crystal	case	method	remark	surface work function prior to functionalisation [eV]
clean Cu(111)	ordered monolayer of the thiol C12H23F3S (R-SH → RS* + ½ H2, R = 12,12,12-trifluorododecyl), coverage 3.64 molecules nm⁻², 1 per surface cell	optB88-vdW on rev-vdW-DF2 geometries	not checked against measurements; noisy by about 0.05 eV	5.08